Computed values

amorphous form of InGaZnO4, O atom (neighbours Ga at 1.82 Å (which has 4 O), Ga at 1.84 Å (5 O), Zn at 2.10 Å (4 O)), quenched sample no. 2, free of defects, convolved with a 1 eV broadening function, energies calibrated on the observed peak of ZnO | r2SCAN with a full core hole (remark: not checked against measurements; a learned potential made the glass) | maximum cross-section σ_max of the 1st of 3 O K-edge absorption peaks 1.39 Mb | X-ray absorption cross-section σ at the 2nd of 3 O K-edge peaks 0.70 Mb | O K-edge absorption cross section at the 3rd of 3 peaks 0.47 Mb